Computed values

Calculations on CH2C(CH)CH2 on O-precovered Ru(0001) (12.6 O/nm²) (1.59 nm² cell) with rev-vdW-DF2 (remark: this method missed its lab check on clean surfaces) yield an E_form using CH4 gas and H2 gas as references of 4.61 eV.
With optB88-vdW//rev-vdW-DF2, we obtain for the CH3C(CH2)N/Mo(111) adsorption system (remark: the same calculation in rev-vdW-DF2 missed its lab check) a ΔEf (vs. CH4(g), NH3(g), H2(g)) of 1.27 eV.